DFT results

Task: estimate the HSE06+D3(BJ) result for bromine at the tellurium position in trigonal Mo₃TaSe₇Te (P3m1, no. 156) (1 in 4) (remark: doubtful: the cells may differ in a second way, such as a distortion that only some of them made, so their differences needn't come from the stated change).
Answer: ΔE_sub -0.09 eV

Task: estimate the DFT-HSE06 result for Al substituting for Zn (6-fold site) in Y2AuZn5 (P21/m) (1 in 20).
Answer: ΔE_sub -0.19 eV

Task: estimate the DFT (LDA) result for tin at the arsenic position (site 6 of 6) in triclinic Al₂Ga₃InAs₆ (P1, no. 1) (1 in 12) (remark: doubtful: it includes the strain energy of another functional's geometry).
Answer: ΔE_sub 2.01 eV

Q: What does MACE-MPA-0 (machine-learned potential) give for Mg substituting for Sc in Cs2ScCl5 (P4/mmm) (1 in 4)?
A: The ΔE_sub is 2.11 eV.